A Se_i center in zinc selenogallate (#111) (in the growth regime where the defect forms most readily) was studied in r2SCAN with HSE06 band edges (remark: further charges may be stable), where its formation energy with Fermi level at valence band top (charge +4) equals 1.83 eV, its formation energy with Fermi level at valence band top (charge +3) equals 1.22 eV, its formation energy with Fermi level at valence band top (charge +2) equals 0.91 eV, its formation energy with Fermi level at valence band top (charge +1) equals 1.55 eV, its formation energy with Fermi level at valence band top (charge 0) equals 2.04 eV and its formation energy with Fermi level at valence band top (charge -1) equals 5.04 eV.
trinickel nitride (11-21) (#182) (top layer a half layer of N, then 3 Ni) was studied in DFT (r2SCAN), where its work function equals 5.12 eV.
A V_O center in Na3SbO3 (#217) was studied in DD-RSH-CAM (remark: further charges may be stable), where its transition level above valence band (+2/+1) equals 1.33 eV, its transition level below conduction band (+2/+1) equals 4.14 eV, its transition level above valence band (+1/0) equals 2.73 eV and its transition level below conduction band (+1/0) equals 2.74 eV.
Within DFT (r2SCAN), ZrOsGe (10-10) (#189) (top layer Zr, then Ge) is found to have a work function of 4.02 eV.
An isolated Ge solute atom in V8N (#136) was studied in DFT (r2SCAN) (remark: it replaces V; with a chemical potential of -0.03 eV for the replaced atom), where its heat of solution from its element equals -0.99 eV.
Zn2InF8 (#2) was studied in r2SCAN+rVV10, where its net moment equals 0.09 μB/atom.
Within hybrid DFT (HSE06), a Mg_Ga-Li_i pair in cubic gallium monoarsenide is found to have a net spin moment (charge 0) of 0 μB.
Within r2SCAN with HSE06 band edges, Cd vacancy in Ca9CdO10 (C2/m) (remark: further charges may be stable) is found to have a zero phonon line (electron capture at charge -1) of 3.62 eV, a relaxation energy (electron capture at charge -1) of 0.80 eV, a mean phonon energy (electron capture at charge -1) of 51 meV, a lower bound on the Huang Rhys factor (electron capture at charge -1) of 15.6, a classical barrier to nonradiative capture (electron capture at charge -1) of 2.50 eV and an emission peak if radiative (electron capture at charge -1) of 2.82 eV.
Within hybrid DFT (HSE06), a V_Si center in Ac3Si2S8I (#15) (remark: further charges may be stable) is found to have a transition level above valence band (-2/-4) of 2.69 eV and a transition level below conduction band (-2/-4) of 1.32 eV.
Within DFT (r2SCAN), Heusler LuPd2In (100) (top layer a half layer of Pd, then LuIn) is found to have a surface energy of 1.51 J/m2.
An Ag_Cu center in copper(I) dicyanamide (#63) (in equilibrium with the host's decomposition products) was studied in r2SCAN+rVV10 with HSE06 band edges, where its formation energy with Fermi level in mid gap equals 0.50 eV.
CrCoPt2 (111) (#123) (top layer CrCoPt2, then CrCoPt2) was studied in DFT (r2SCAN), where its moment within spheres of topmost atoms (Co) equals 2.16 μB and its moment within spheres of topmost atoms (Cr) equals 3.44 μB.
O on F's site next to a vacancy of F in CaF2 (Fm-3m) was studied in hybrid DFT (HSE06) (remark: the host may rearrange around O_F–v_F(+2)), where its transition level above valence band (+2/+1) equals 1.64 eV and its transition level below conduction band (+2/+1) equals 7.81 eV.
Within r2SCAN+U, a disordered solid solution of YTi0.25Fe0.75O3 (#62) is found to have a mean sizes of spin moments in atomic spheres (Fe) of 3.73 μB.
The (103) surface of SrFeCoGe2 (I-4m2) (ending in half a plane of Fe over Ge and, on the other side, ending in half a plane of Fe over Co) was studied in DFT (r2SCAN), where its mean surface energy equals 1.03 J/m² and its mean tensile surface stress averaged over directions equals 0.6 N/m.
Within DFT (r2SCAN), a B_Si-F_i pair in zinc-blende SiGe (chemically ordered alloy) (remark: B_Si–F_i can rearrange into a lower defect; B_Si(-1) can rearrange into a lower defect; F_i can rearrange into a lower defect) is found to have a binding energy (positive if they attract) (B_Si(-1) + F_i(-1) → B_Si–F_i(-2)) of -0.50 eV.